Computed values

Pt<sub>4</sub>Pd<sub>2</sub>Ge<sub>3</sub> (space group Amm2), at the lattice parameters of Pt<sub>4</sub>Ni<sub>2</sub>Ge<sub>3</sub> | DFT (r2SCAN) | average DOS within approximately ±0.2 eV of the Fermi level 0.240 states/eV per atom
Mg<sub>2</sub>SnSiN<sub>4</sub> (space group I-4), +1.5% isotropic strain within the (100) plane | MACE-MPA-0+D3(BJ) (machine-learned potential) | E<sub>strain</sub> 3.044 meV/atom | ⟨σ<sub>∥</sub>⟩ (tension positive) 2.608 GPa
InGa<sub>3</sub>PAs<sub>3</sub> (space group Pmm2), +1.5% strain applied along the [010] axis | DFT (PBE) | E<sub>strain</sub> 1.607 meV/atom | axial stress under uniaxial loading (tensile positive) 1.387 GPa
antimony sulfobromide (SbSBr) (space group Pnma), +2% isotropic strain within the (010) plane | PBE+D3 | harmonic mean of the directional hole effective masses 0.794 m0
ScB<sub>5</sub>P<sub>6</sub> (space group Amm2) | r2SCAN+rVV10 (remark: doubtful: it relaxed to a cell whose proportions differ from the given one's by over 8%) | volume 16.9 Å³ per atom
MnFeBr<sub>4</sub>, 2D slab, +1% in-plane uniaxial strain perpendicular to the shortest lattice vector | RPBE | electron work function 4.85 eV
MgSiO3 (space group C2/m) | DFT (PBE) | formation energy -2.75 eV per atom [lab value: MgSiO3 (enstatite, Pbca): formation enthalpy = -1545 kJ/mol, or -3.2019 eV/atom (298 K)]
InGaS2 (space group P-6m2) | GW (G₀W₀@PBE) | calculated minimum direct band gap 1.879 eV
WMoAl<sub>10</sub> (space group P312) | SevenNet-l3i5 (machine-learned potential) | volume 15.5 Å³ per atom
Mn<sub>3</sub>Ni (space group Pm-3m) | DFT (PBEsol) (remark: not the ground state) | average DOS within approximately ±0.2 eV of the Fermi level 1.403 states/eV per atom | maximum local spin moment 0.000 Bohr magnetons
AgAlPCl (space group R3m) | vdW-DF-cx | formation energy -0.47 eV per atom
NbS<sub>2</sub>Cl<sub>2</sub> (space group C2/m), -2.4% [100] uniaxial strain, lateral dimensions fixed | GLLB-SC | harmonic mean of the directional hole effective masses 2.263 m0